Calculated properties

optB88-vdW//rev-vdW-DF2 run on AlI4 adsorbed on Al-terminated D023-ZrAl3(110) (remark: the same calculation in rev-vdW-DF2 missed its lab check; some starts fell apart, so it may be short-lived) finished: formation energy (against Al(s), HI(g) and H2(g)) = -6.29 eV
DD-PBE0 on HSE06 geometries run on zinc-blende InP (space group F-43m), O on P's site next to O on P's site, charge +1, spin 1/2, about Cs symmetry, nucleus: O with 3 In at 2.21 Å, part of the defect, 3.05 Å from the atom with the most spin (remark: this charge is never the stable one) finished: isotropic ¹⁷O hyperfine coupling a = -45.0 MHz, axial ¹⁷O hyperfine coupling b (A∥ = a + 2b) = -5.31 MHz, quadrupole coupling eQVzz/h of ¹⁷O = 4.89 MHz, net spin on the atom (in its Voronoi cell) = 0.054 electrons
rev-vdW-DF2 run on SiH3SiHSiH3 adsorbed on (111)-oriented, Ni/Si-terminated NiSi after predeposition of 7.8 Ni atoms per nm², surface cell area 1.16 nm² (remark: this method missed its lab check on clean surfaces; an adsorbed state may be short-lived) finished: formation energy (against SiH4(g) and H2(g)) = -3.40 eV, change in adsorption energy from the clean surface (positive if weaker) = -2.23 eV
r2SCAN+rVV10 run on α-cristobalite SiO2(101) with 4.9 single silanols per nm², loss peak (mostly the O-H stretch of OH bonded to Si) in the infrared difference spectrum (after less before, reacting groups only, field normal to the surface, 20 cm-1 line width) of the step O-SiMe3* + GaMe3 → O-GaMe2* + SiMe4 (earlier: SiMe3(NMe2) binds at O-H and loses NMe2 as HNMe2), 1.6 nm² cell (remark: such values missed their lab check in r2SCAN+rVV10; the product may have lower forms) finished: harmonic wavenumber = 3783 cm-1